Simulation summary

DFT-PBEsol gives sodium lithium magnesium fluoride (NaLiMg2F6) [Amm2] (P = 5 GPa) a directionally averaged hole effective mass (harmonic mean) of 2.187 m₀.
DFT-PBEsol predicts that CsLiSe2 [P63/mmc] has a directionally averaged hole effective mass (harmonic mean) of 0.981 m₀.